CuGePS (space group R3m), +3.38% shear strain between [1-100] and [11-20] | r2SCAN meta-GGA | softest optical mode frequency at q = 0 (negative if unstable): 76.40 cm⁻¹
Ca2Ru4Ge2AsP (space group Amm2) | DFT (PBEsol) | polycrystalline longitudinal sound velocity: 5.459 km/s | transverse sound velocity vt of the polycrystalline aggregate: 3.070 km/s | θD from the mean sound velocity: 394.5 K
GdTeF (space group P4/nmm) | HSE06 hybrid DFT | net magnetic moment μ: 2.33 Bohr magnetons per atom
Rb4HCl2Br (space group P2/m) | DFT (PBEsol) | softest optical mode frequency at q = 0 (negative if unstable): 35.91 cm⁻¹
Y2Zn6Mg (space group P-3m1) | DFT (PBEsol) | theoretical electronic band gap: 0.00 eV
Th2N2Se (space group P-3m1), -2% [1-100] uniaxial strain | AK13 | ε∞ (isotropic average): 7.159 | orientationally averaged refractive index in the long-wavelength limit: 2.676
barium orthostannate (space group Fddd) | r2SCAN meta-GGA (remark: without LO-TO splitting) | top zone-centre optical mode: 663 cm⁻¹
CsRb2K2H5 (space group C2/m) | HSE06 hybrid DFT | mean atomic volume: 26.6 Å^3/atom
SrLaAgIn (space group F-43m) | PET-OMAD-S (machine-learned potential) | mean atomic volume: 29.1 Å^3/atom
Mg2Nb2O7 (space group C2/m) | DFT (PBEsol) | softest optical mode frequency at q = 0 (negative if unstable): 35.19 cm⁻¹ | ε∞ (isotropic average): 3.766 | orientationally averaged refractive index in the long-wavelength limit: 1.941
LiNbO3-type zinc metatitanate | PET-OMAD-S+D3(BJ) (machine-learned potential) | isotropic average of the lattice thermal conductivity tensor at room temperature: 4.570 W/(m·K) | phonon thermal conductivity perpendicular to the c-axis at room temperature: 4.295 W/(m·K) | c-axis κ_lat at room temperature: 5.121 W/(m·K) | isotropic average of the lattice thermal conductivity tensor at room temperature in the absence of isotopic disorder: 4.603 W/(m·K)
B2NP (space group R3m), (0001) in-plane biaxial strain of +0.75% | DFT (PBEsol) | softest optical mode frequency at q = 0 (negative if unstable): 190.5 cm⁻¹